Calculated properties

We ran DFT-LDA on C2HCl5 (space group No. 62) (+1.6% axial strain in the [001] direction) and found that its hole effective mass (harmonic mean over directions) is 3.796 mₑ.
When ilmenite ZnSnO3 (-1% axial strain in the [0001] direction) is calculated with r2SCAN meta-GGA, the hole effective mass (harmonic mean over directions) is 2.785 mₑ, the strain energy per atom is 0.748 meV per atom and the uniaxial stress σ (positive in tension) is -1.902 GPa.
When C12H8O2S (space group No. 15) is calculated with rVV10, the hole effective mass (harmonic mean over directions) is 2.896 mₑ.
When Mg2Cd4Se5S (space group No. 1) is calculated with vdW-DF, the hole effective mass (harmonic mean over directions) is 0.342 mₑ.